DFT results

Compound, Symmetry, Theory, Remark, Result
Ag₃Cl₂F, #139, DFT (PBE), -, elastic stiffness constant C33 59.79 GPa; elastic stiffness constant C44 3.31 GPa; maximum phonon frequency at Γ (simulation cell) 261.0 cm^-1; ν (Hill average) 0.423; polycrystalline P-wave velocity 3.006 km/s; isotropic aggregate VS 1.096 km/s
CrMoS₂Se₂, #156, PBE+D3(BJ), -, elastic stiffness constant C33 43.34 GPa; elastic stiffness constant C44 11.76 GPa; ν (Hill average) 0.258
diindium pentatelluride (In₂Te₅), #87, DFT (PBEsol), -, elastic stiffness constant C33 53.90 GPa; elastic stiffness constant C44 12.16 GPa; maximum phonon frequency at Γ (simulation cell) 187.3 cm^-1; ν (Hill average) 0.192; polycrystalline P-wave velocity 2.542 km/s; isotropic aggregate VS 1.569 km/s
InScYN₃, #156, DFT (PBE), -, elastic stiffness constant C33 324.9 GPa; elastic stiffness constant C44 78.40 GPa; ν (Hill average) 0.263; polycrystalline P-wave velocity 6.940 km/s; isotropic aggregate VS 3.936 km/s; θD from elastic constants 552.9 K
GaInAl₂O₆, #146, DFT (PBEsol), -, elastic stiffness constant C33 321.1 GPa; elastic stiffness constant C44 98.29 GPa; maximum phonon frequency at Γ (simulation cell) 689.8 cm^-1; mixing energy relative to In₃GaO₆ and Al₃GaO₆ in the R3 structure 29.90 meV per atom; ν (Hill average) 0.275; polycrystalline P-wave velocity 7.833 km/s
NaSbN₂, #122, DFT (PBEsol), -, elastic stiffness constant C33 61.52 GPa; elastic stiffness constant C44 50.10 GPa; maximum phonon frequency at Γ (simulation cell) 759.6 cm^-1; ν (Hill average) 0.294; polycrystalline P-wave velocity 4.835 km/s; isotropic aggregate VS 2.611 km/s
NbTaLiNaO₆, #146, DFT (PBE), -, elastic stiffness constant C33 207.7 GPa; elastic stiffness constant C44 46.36 GPa; maximum phonon frequency at Γ (simulation cell) 886.9 cm^-1; mixing energy relative to Li₂TaNbO₆ and Na₂TaNbO₆ in the R3 structure 16.59 meV per atom; ν (Hill average) 0.266; polycrystalline P-wave velocity 5.615 km/s
MoCrN₂, #194, DFT (PBE), doubtful, elastic stiffness constant C33 774.6 GPa; elastic stiffness constant C44 208.5 GPa; ν (Hill average) 0.248; polycrystalline P-wave velocity 8.845 km/s; isotropic aggregate VS 5.116 km/s; θD from elastic constants 809.9 K
HfZrN2, P-6m2, DFT (PBE), -, elastic stiffness constant C33 528.9 GPa; elastic stiffness constant C44 112.0 GPa; ν (Hill average) 0.253; polycrystalline P-wave velocity 6.629 km/s; isotropic aggregate VS 3.813 km/s; θD from elastic constants 552.0 K
TiHfC₂, #123, DFT (PBEsol), -, elastic stiffness constant C33 554.8 GPa; elastic stiffness constant C44 166.9 GPa; ν (Hill average) 0.207; polycrystalline P-wave velocity 7.372 km/s; isotropic aggregate VS 4.479 km/s; θD from elastic constants 658.0 K
AlB₂P₂As, #156, DFT (PBEsol), -, elastic stiffness constant C33 278.8 GPa; elastic stiffness constant C44 31.41 GPa
Ca₂BaNSb, #123, SCAN, -, elastic stiffness constant C33 89.94 GPa; elastic stiffness constant C44 26.24 GPa; ν (Hill average) 0.191
Ga₄PAs₂Sb, #111, DFT (r2SCAN), -, elastic stiffness constant C33 112.3 GPa; elastic stiffness constant C44 57.00 GPa; ν (Hill average) 0.232; empirical-model Hv 6.846 GPa; polycrystalline P-wave velocity 5.033 km/s; isotropic aggregate VS 2.973 km/s
Al₅Cu₄Fe, #123, DFT (PBEsol), -, elastic stiffness constant C33 170.9 GPa; elastic stiffness constant C44 101.6 GPa; ν (Hill average) 0.319; polycrystalline P-wave velocity 6.139 km/s; isotropic aggregate VS 3.164 km/s; θD from elastic constants 453.9 K
LaCsNF, #160, DFT (PBE), -, elastic stiffness constant C33 74.76 GPa; elastic stiffness constant C44 12.84 GPa
Ge₃Si₃N₈, #166, DFT (PBE), -, elastic stiffness constant C33 601.1 GPa; elastic stiffness constant C44 176.1 GPa; ν (Hill average) 0.188; empirical-model Hv 30.34 GPa; polycrystalline P-wave velocity 9.961 km/s; isotropic aggregate VS 6.176 km/s